Task: estimate the HSE06 + Boltzmann transport with a constant mean free path result for La2PBr2 (space group P-3m1, #164) (structure optimized with r2SCAN) (remark: the same calculation in r2SCAN missed its lab check; without dispersion, so weakly bound layers or chains may lie too far apart; so anisotropic that a polycrystal's value can lie far from the mean; numerically unsure, as it hardly conducts in one direction).
Answer: low-field Hall coefficient R0 for H ∥ a at T = 295 K -4.52 ×10⁻¹⁰ m³/C, weak-field ordinary Hall constant at 295 K for a c-axis field (positive if hole-like) -9.05 ×10⁻¹⁰ m³/C and orientationally averaged weak-field ordinary Hall coefficient at 295 K -6.03 ×10⁻¹⁰ m³/C